Simulation summary

Q: What does r2SCAN+SOC give for a gold-for-palladium substitution in Sc3Pd2Ni [P4/mmm] (site fraction 1/8)?
A: The electronic DOS in a window of about ±0.4 eV centered on the Fermi energy is 0.646 states/eV per atom.

Task: estimate the LDA result for MnNi6Ga [P-6m2].
Answer: electronic DOS in a window of about ±0.4 eV centered on the Fermi energy 1.212 states/eV per atom, spin polarization near the Fermi level 2.50 % and max. atomic spin moment m_s 2.946 μB

Task: estimate the HSE06 result for Pd2B [Pnnm] (remark: doubtful: it includes the strain energy of another functional's geometry).
Answer: formation energy per atom -0.40 eV atom⁻¹

Q: What does r2SCAN give for Mg4Y5Ag [P4/mmm]?
A: The unit-cell edge length a is 3.777 Å and the unit-cell parameter c is 18.81 Å.

Task: estimate the r2SCAN result for ZrNiGe2 [P4/nmm].
Answer: electronic DOS in a window of about ±0.4 eV centered on the Fermi energy 0.623 states/eV per atom

Task: estimate the B3PW91 result for NaLiMg4In2Se8 [Pm].
Answer: onset energy of strong light absorption (abs. coeff. 10/μm) 3.793 eV, R at 589 nm 14.68 %, n(589 nm) 2.242, k (589 nm) 0.000, n(193 nm) 2.742 and k (193 nm) 1.219

Q: What does BLYP give for an indium-for-zinc substitution in HfCu4Zn4 [I4/mmm] (site fraction 1/12)?
A: The electronic DOS in a window of about ±0.4 eV centered on the Fermi energy is 0.349 states/eV per atom.

Task: estimate the HSE06 result for RuCo5Al6 [C2/m].
Answer: electronic DOS in a window of about ±0.4 eV centered on the Fermi energy 0.134 states/eV per atom